DFT results

Calculations on Ir4LaZn (No. 187) with r2SCAN yield a magnitude of the Zn quadrupole coupling constant of 30.3 MHz and a frequency of the uppermost Zn NQR line of 9.08 MHz.
With r2SCAN, we obtain for Hf9TiIn2 (P4/mmm) a magnitude of the In quadrupole coupling constant of 48.8 MHz and a frequency of the uppermost In NQR line of 8.14 MHz.
Calculations on C16H15N3OS (No. 2) with r²SCAN+rVV10 yield a magnitude of the S quadrupole coupling constant of 37.3 MHz and a frequency of the uppermost S NQR line of 19.2 MHz.
With r²SCAN+rVV10, we obtain for AlAs2Cs2Rb (No. 72) a magnitude of the Rb quadrupole coupling constant of 34.6 MHz, a frequency of the uppermost Rb NQR line of 17.4 MHz, a V_zz(Al) of -0.29 ×10²¹ V/m², an EFG asymmetry parameter η at the Al site of 0.60, a magnitude of the Al quadrupole coupling constant of 1.03 MHz and a frequency of the uppermost Al NQR line of 0.290 MHz.
With r²SCAN+rVV10, we obtain for Ca4NS (P2/m) a magnitude of the S quadrupole coupling constant of 2.43 MHz and a frequency of the uppermost S NQR line of 1.31 MHz.
With r2SCAN, we obtain for Ba2Li2O40P12Pb7 (No. 2) a magnitude of the Ba quadrupole coupling constant of 45.9 MHz and a frequency of the uppermost Ba NQR line of 23.6 MHz.
Calculations on Ga2HfPd9 (No. 123) with r2SCAN yield a magnitude of the Ga quadrupole coupling constant of 1.04 MHz and a frequency of the uppermost Ga NQR line of 0.522 MHz.
Calculations on Li2Mn(SO4)2·2H2O (P21/c) with r²SCAN+U+rVV10 yield a magnitude of the Mn quadrupole coupling constant of 15.0 MHz, a frequency of the uppermost Mn NQR line of 4.00 MHz, a V_zz(S) of -1.45 ×10²¹ V/m², an EFG asymmetry parameter η at the S site of 0.55, a magnitude of the S quadrupole coupling constant of 2.44 MHz and a frequency of the uppermost S NQR line of 1.28 MHz.
Calculations on Br6GaNa2Sc (No. 146) with r²SCAN+rVV10 yield a magnitude of the Ga quadrupole coupling constant of 1.58 MHz and a frequency of the uppermost Ga NQR line of 0.789 MHz.
With r²SCAN+rVV10, we obtain for GdOBr (gadolinium oxide bromide) (No. 129) a magnitude of the O quadrupole coupling constant of 0.458 MHz, a frequency of the uppermost O NQR line of 0.137 MHz, a V_zz(Br) of -6.71 ×10²¹ V/m², an EFG asymmetry parameter η at the Br site of 0.00, a magnitude of the Br quadrupole coupling constant of 50.1 MHz and a frequency of the uppermost Br NQR line of 25.0 MHz.
With r²SCAN+U, we obtain for SrCr2F6 (C2/m) a magnitude of the Cr quadrupole coupling constant of 17.8 MHz and a frequency of the uppermost Cr NQR line of 8.93 MHz.
With r²SCAN+rVV10, we obtain for BaScSb (P4/nmm) a magnitude of the Sc quadrupole coupling constant of 5.83 MHz, a frequency of the uppermost Sc NQR line of 1.25 MHz, a V_zz(Sb) of 3.84 ×10²¹ V/m², an EFG asymmetry parameter η at the Sb site of 0.00, a magnitude of the Sb quadrupole coupling constant of 50.4 MHz and a frequency of the uppermost Sb NQR line of 15.1 MHz.
Calculations on Ti2NbSi (P4/mmm) with r2SCAN yield a magnitude of the Nb quadrupole coupling constant of 31.2 MHz, a frequency of the uppermost Nb NQR line of 5.21 MHz, a V_zz(Si) of 1.08 ×10²¹ V/m² and an EFG asymmetry parameter η at the Si site of 0.00.
With r2SCAN, we obtain for ScTa6Cl18 (R-3) a magnitude of the Ta quadrupole coupling constant of 1029 MHz and a frequency of the uppermost Ta NQR line of 220 MHz.
With r2SCAN, we obtain for HfNSc2Zn (No. 123) a magnitude of the Hf quadrupole coupling constant of 3562 MHz, a frequency of the uppermost Hf NQR line of 763 MHz, a V_zz(Zn) of 0.18 ×10²¹ V/m², an EFG asymmetry parameter η at the Zn site of 0.00, a magnitude of the Zn quadrupole coupling constant of 0.522 MHz and a frequency of the uppermost Zn NQR line of 0.156 MHz.
With r²SCAN+rVV10, we obtain for BaPdAuBi2 (P21/m) a magnitude of the Pd quadrupole coupling constant of 18.1 MHz and a frequency of the uppermost Pd NQR line of 5.30 MHz.